Within B3LYP-D4/C-PCM with no outer waters, the aqueous [Ni(C2H4NO2)3]⁻ ion (octahedral, triplet, ligand bound by 3 amine N and 3 carboxyl O; ligand, in any protonation state: glycinate) is found to have a distance from the Ni center to the coordinated carboxyl oxygen of 2.102 Å and a Ni–N_amine bond distance of 2.113 Å.